Calculated properties

DFT-PBEsol predicts that InP (space group R3̄m) has an elastic constant C33 of 141.4 GPa and an elastic constant C44 of 25.61 GPa.
DFT-PBEsol gives ordered Sc₀.₅In₀.₂₅Al₀.₂₅N (space group P4/mmm) a theoretical density of 5.435 g/cm^3, an average nearest-neighbor distance of 2.104 angstrom, a cell length a of 3.144 angstrom, a cell length c of 8.895 angstrom and a mean distance d_avg of the 6 nearest atoms from the In site of 2.289 angstrom.